DFT results

At the DFT-LDA level, a (010) slab of MgBaSi (Pnma) (4.8 Å thick film) (remark: doubtful: it includes the strain energy of another functional's geometry) shows a surface formation energy of 0.70 J/m².
At the optPBE-vdW level, a (111) film of Mn3Rh (about 8 Å thick) shows a calculated E<sub>g</sub> of 0.00 eV.
At the DFT (PBEsol) level, Bi substituting for Hg in SnHgAg<sub>2</sub>Se<sub>2</sub>Te<sub>2</sub> (Fmm2) (1 of 4 replaced) shows a substitutional energy of 0.44 eV.
At the optB88-vdW level, the (100) surface of Ba2TiSe4 (I4/mmm) (12.3 Å film) (remark: doubtful: the cell's symmetry or starting geometry may have kept it from a lower structure) shows an EA of 4.41 eV.
At the DFT (PBEsol) level, MoIr5 (C2/m) shows a DOS within ~0.2 eV of E<sub>F</sub> of 0.722 states/eV per atom.
According to PET-OMat-S (machine-learned potential), the neutral Ge vacancy (site 12 of 14) in Ge<sub>7</sub>Si (Pm) (in the germanium-rich limit, using a cell of 64 atoms) has an E<sub>f</sub> of 2.32 eV.
According to HSE06 hybrid DFT, a thin (100)-oriented layer of InAg<sub>4</sub>Au (around 13 Å in thickness, indices relative to the ordered structure's axes, outermost Ag exchanged for Cu) has a calculated E<sub>g</sub> of 0.00 eV.
At the HSE06 hybrid DFT level, the neutral Be vacancy in CsCl-type TiBe (in the beryllium-rich limit, using a cell of 64 atoms) (remark: doubtful: it includes the strain energy of another functional's geometry) shows an E<sub>f</sub> of 1.92 eV.
At the HSE06 hybrid DFT level, a (101) slab of Sn<sub>2</sub>ZnGd (P4/nmm) (11.9 Å thick film) shows a DOS within ~0.2 eV of E<sub>F</sub> of 0.406 states/eV per atom, a spin polarization around the Fermi energy of 8.45 % and a maximum site-projected spin moment of 7.177 Bohr magnetons.
According to r2SCAN+D3(BJ), a two-dimensional (2D) nanosheet of ZrHfSe<sub>3</sub>Te (C2/m) (1L) has a VBM depth below vacuum of 5.49 eV.
At the r2SCAN+rVV10 level, a (010) slab of CoZr<sub>2</sub>Ge<sub>2</sub> (C2/m) (3.9 Å thick film) shows a surface formation energy of 2.29 J/m².
According to r2SCAN meta-GGA, the (001) surface of LaScO3 (P21/m) (19.2 Å film) has a surface formation energy of 0.69 J/m².